r²SCAN+rVV10 gives tetrakis(dimethylamido)hafnium adsorbed on a full inhibitor layer of 1,3-dimethylimidazol-2-ylidene (bound by IMe + H* → C5H9N2*; 0.7 per nm²) on amorphous SiO₂ with 4.1×10¹⁴ OH/cm² (1.45 nm² cell) (remark: not checked against measurements; includes a rearrangement of the surface; one patch of a glass that a learned potential made; the slab has a lower form) a molecular adsorption energy (negative if bound) of -1.41 eV.